Calculated properties

MoTi3NbN5 in I4mm by GGA-PBEsol -> formation energy per atom -1.48 eV/atom